Simulation summary

Calculations on the reaction O-TaCl2(OH)2* + H2O → O-TaCl(OH)3* + HCl (co-reactant's ligand exchange; following O-H* + TaCl5 → O-TaCl4* + HCl and then O-TaCl4* + H2O → O-TaCl3(OH)* + HCl and then O-TaCl3(OH)* + H2O → O-TaCl2(OH)2* + HCl; the grafted Ta is bonded to one O and one OH of the surface) on α-cristobalite SiO2(101) surface with 4.9 single silanol groups/nm² (A_cell = 1.63 nm²) with transition-state theory on r²SCAN+rVV10 (remark: this method missed its lab check on barriers; the products lie above the transition state; the saddle may be that of another motion) yield a log10 of the rate constant of crossing the barrier in s⁻¹ (from the adsorbed state, 300 °C) of 6.0 and a log10 of the rate constant of crossing the barrier in s⁻¹ (from the adsorbed state, 400 °C) of 7.1.